Formula	Symmetry	Case	Theory	Remark	Surface energy [J/m²]
TiCo2Mg4O8	I4/mmm	(114) facet	r²SCAN	-	1.54
Al2InYO6	Pmc21	(201) facet	r²SCAN	-	1.74
Pd3Y7	P63mc	(20-21) facet	r²SCAN	-	1.10
Al4CON2	I-42m	(101) facet	r²SCAN	-	2.71
YPdIn2	Cmcm	(041) surface	r²SCAN	-	1.10
Zn7Mg13Sb4O28F4	I-42m	(112) facet	r²SCAN	may be polar	1.20
Sc6K2Te9	P-62m	(0001) facet	GGA-PBEsol	-	0.24
CaCoAlO4	Pnma	(011) surface, no spin	r²SCAN	-	1.73